DFT results

When MgCo₂Si (Immm) is calculated with GGA-PBEsol, the V/N is 11.2 Å3/atom.
We ran CHGNet 0.3.0 (machine-learned potential) on CeAl (Cmcm) and found that its V/N is 23.0 Å3/atom.
When Cu₂FeSc₈ (C2/m) is calculated with GGA-PBEsol, the mean density of states in a window of roughly ±0.4 eV centred on E_F is 0.844 states/eV per atom, the G_VRH is 33.85 GPa, the Young's modulus (Voigt–Reuss–Hill average) is 88.70 GPa, the polycrystalline Poisson's ratio ν (Hill average) is 0.310, the polycrystalline longitudinal sound velocity is 5.365 km/s and the transverse wave speed c_T in a polycrystalline solid is 2.815 km/s.
We ran DD-r²SCANH on tribarium silicate (Ba₃SiO₅) (I4/mcm) and found that its calculated maximum bandgap in the neighbourhood of the Fermi energy is 6.261 eV and its calculated E_LUMO − E_HOMO is 6.261 eV.
We ran GGA-PBEsol on Sn₂Pb₃Se₄Te (R3m) and found that its c44 is 48.41 GPa, its polycrystalline Poisson's ratio ν (Hill average) is 0.257, its polycrystalline longitudinal sound velocity is 3.485 km/s, its transverse wave speed c_T in a polycrystalline solid is 1.994 km/s and its Θ_D (elastic) is 216.0 K.
We ran r²SCAN+rVV10+SOC on Sc₆As₅Se (C2/m) (remark: doubtful: it includes the strain energy of another functional's geometry) and found that its E_f is -1.71 eV atom⁻¹.
We ran PBEsol+DMFT on a slab model of the (100) surface of nickel disulphide (NiS₂) (~9 Å thick, outermost S replaced by Te) and found that its largest persistent d-electron local moment in the paramagnet is 0.292 μ_B, its instantaneous d-shell moment (maximum over sites) is 1.110 μ_B and its quasiparticle mass renormalisation is 1.561.
When a (100) slab of Cr₇V (I4/mmm) (4.0 Å thick) is calculated with vdW-DF2, the work function φ is 4.84 eV.
When a (0001) slab of GaZn₂Rh (P6₃/mmc) (15.8 Å thick) is calculated with optB88-vdW (remark: doubtful: it includes the strain energy of another functional's geometry), the surface formation energy is 1.19 J/m².
We ran GGA-PBEsol on SnAu₂BaSe₂S₂ (C2) and found that its E_f is -0.72 eV atom⁻¹.
We ran GGA-PBEsol on MoRh2Zn (P4/mmm) and found that its c13 is 187.7 GPa, its c33 is 304.4 GPa, its c44 is 148.8 GPa, its polycrystalline Poisson's ratio ν (Hill average) is 0.290, its polycrystalline longitudinal sound velocity is 5.961 km/s and its transverse wave speed c_T in a polycrystalline solid is 3.242 km/s.
When a (101) slab of Sn₄In₂PdSr₂ (I4/mmm) (11.4 Å thick) is calculated with GGA-PBEsol, the work function φ is 3.80 eV.